Calculated properties

harmonic transition-state theory on RPBE//rev-vdW-DF2 run on the reaction CH3C(C)C(C)CH2* → CH2C(C)C(C)CH2* + H* on Ru(0001) precovered with 3.9 O per nm², 1.02 nm² cell (remark: the layer rearranges into a higher form than its reference, and a lower one may exist) finished: log₁₀ of the forward rate constant kf (s⁻¹) at 200 °C = 0.9, log₁₀ of the forward rate constant kf (s⁻¹) at 300 °C = 2.9, log₁₀ of the forward rate constant kf (s⁻¹) at 400 °C = 4.4, log10 of the reverse rate constant in s⁻¹ at 300 °C, per site at unit coverages = 7.3
harmonic transition-state theory on optB88-vdW//rev-vdW-DF2 run on reaction Mo(PhEt)* + O* → Mo* + cyclo[C(CH2CH3)CHCH(O)CHCHCH]* on Mo(111), PhEt: ethylbenzene (remark: the same calculation in rev-vdW-DF2 missed its lab check on barriers; the saddle is only one stage's, and another may be higher; DFT didn't follow the whole path; an earlier saddle may be higher) finished: base-10 logarithm of the per-site forward rate constant in s⁻¹ at 200 °C and unit coverages = -11.9, base-10 logarithm of the per-site forward rate constant in s⁻¹ at 300 °C and unit coverages = -7.6, base-10 logarithm of the per-site forward rate constant in s⁻¹ at 400 °C and unit coverages = -4.6, log10 of the reverse rate constant in s⁻¹ at 300 °C, per site at unit coverages = 7.9
harmonic transition-state theory on optB88-vdW//rev-vdW-DF2 run on the reaction CHNC* → CH* + CN* on Ir(111) (remark: the same calculation in rev-vdW-DF2 missed its lab check on barriers) finished: log₁₀ of the forward rate constant kf (s⁻¹) at 200 °C = 4.6, log₁₀ of the forward rate constant kf (s⁻¹) at 300 °C = 6.0, log₁₀ of the forward rate constant kf (s⁻¹) at 400 °C = 7.1, log10 of the reverse rate constant in s⁻¹ at 300 °C, per site at unit coverages = -0.4
harmonic transition-state theory on rev-vdW-DF2 run on reaction AlH2(acac)* → AlH2* + acac* on Al-terminated θ-CuAl2(001), acac: acetylacetonate (remark: this method missed its lab check on barriers; the surface itself rearranges; DFT didn't follow the whole path) finished: log₁₀ of the forward rate constant kf (s⁻¹) at 200 °C = 2.9, log₁₀ of the forward rate constant kf (s⁻¹) at 300 °C = 4.7, log₁₀ of the forward rate constant kf (s⁻¹) at 400 °C = 6.0, log10 of the reverse rate constant in s⁻¹ at 300 °C, per site at unit coverages = 6.2
harmonic transition-state theory on rev-vdW-DF2 run on CH2CHCO* + O* → CH2CCO* + OH* on Rh(111) (remark: this method missed its lab check on barriers) finished: base-10 logarithm of the per-site forward rate constant in s⁻¹ at 200 °C and unit coverages = -2.0, base-10 logarithm of the per-site forward rate constant in s⁻¹ at 300 °C and unit coverages = 0.9, base-10 logarithm of the per-site forward rate constant in s⁻¹ at 400 °C and unit coverages = 2.9, log10 of the reverse rate constant in s⁻¹ at 300 °C, per site at unit coverages = 3.6